First-principles data

| Compound | Space group | Theory | Remark | Electron effective mass m* [m₀] |
|---|---|---|---|---|
| Zn2GeSiN4 | I-42m | DFT (r2SCAN) | - | 0.26 |
| CaSc2HfO6 | R-3 | DFT (PBEsol) | - | 1.47 |
| Ru3As7P5 | P1 | DFT (PBEsol) | - | 0.39 |
| Be2Zn2SeS3 | C2 | DFT (r2SCAN) | - | 0.38 |
| SrPbCdO2Br2 | Cm | vdW-DF-C09 | - | 0.70 |
| Ca3NbN3 | Cmcm | SCAN | doubtful | 0.79 |
| LaScAg2F8 | I4/mmm | DFT-LDA | - | 0.57 |
| NaLiCdO2 | C2/m | HSEsol | - | 0.38 |
| Mg3Zn2S4Te | P1 | AM05 | - | 0.20 |
| KN3 | R-3m | r2SCAN+D3(BJ)-ATM | - | 1.05 |
| Cs2InP | Amm2 | DFT (PBEsol) | doubtful: the gap is so narrow that the bands may be inverted | 0.78 |
| Al5PAsSb3 | R3m | r2SCAN+rVV10 | - | 0.17 |
| RbAg3Te2 | P-3m1 | DFT (PBEsol) | - | 0.59 |
| K2NaLiTe2 | P-4m2 | WC | - | 0.23 |
| LiTiIrSn | F-43m | mBEEF | - | 0.92 |
| Li3VSe2Te2 | Cmm2 | DFT (r2SCAN) | - | 1.91 |
| Sc2Cl2I3Br | P1 | r2SCAN+D3(BJ) | doubtful | 1.64 |
| ordered SrSe0.8Te0.2 | I4/m | hybrid DFT (HSE06) | doubtful | 0.38 |
| BaMg2S3 | Immm | DFT (r2SCAN) | - | 0.44 |
| Cs4SeS5 | Cm | r2SCAN+D4 | - | 0.66 |
| Sr2ScTaO6 | R-3 | hybrid DFT (HSE06) | - | 0.65 |
| TiSi2C3 | P3m1 | DFT (r2SCAN) | doubtful | 0.79 |
| MgB2Se4 | I4/m | DFT (r2SCAN) | - | 0.49 |
| K2SnCd2Te4 | C2/m | hybrid DFT (HSE06) | doubtful | 0.29 |